{"compound": "La2O7Sc2Sr", "space_group": "I4/mmm, #139", "method": "HSE06", "calculated band gap [eV]": 4.9}